CCSD(T) with a fixed core hole on r²SCAN+rVV10 geometries run on gaseous sulfur tetrafluoride (SF4), S atom (bonded to 4 F), molecule in vacuo finished: core-level S 2p3/2 binding-energy shift (relative to S bonded to 2 H in gaseous H2S) = 7.31 eV